formula & system & theory & Co 3d component of the MO emptied upon vertical ionization [%] & Cl 3p component of the MO emptied upon vertical ionization [%] & F 2p component of the MO emptied upon vertical ionization [%] & root-mean-square radius of the orbital emptied on vertical ionisation [Å] \\
\hline
gaseous CoFCl(tmeda) & name: chlorofluoro(tetramethylethylenediamine)cobalt & ωB97M-V//ωB97X-D3(BJ) & 86 & 8 & 6 & 1.1 \\